Calculated properties

crystal & case & method & remark & a$_{iso}$(⁹¹Zr) [MHz] \\
\hline
baddeleyite (ZrO$_{2}$) & tantalum–vacancy complex (Ta$_{\mathrm{Zr}}$–Va$_{\mathrm{O}}$), charge 0, spin 1/2, on the O site with 4 Zr at a mean 2.21 Å, about C1 symmetry, nucleus: Zr with 6 O at 2.08 to 2.22 Å, 3.34 Å from the atom with the most spin & DD-PBE0 on HSE06 geometries & hardly checked against measurements for such a metal; the isotropic part is numerically unsure by about 3 MHz; the isotropic part lacks core polarization & 14.6 \\